First-principles data

Calculations on Cu2Cr4CN [Pmm2] (+1.5% axial strain along [001] at fixed cross-section) with PBEsol (remark: doubtful) yield a net magnetic moment of 0.02 μB/atom.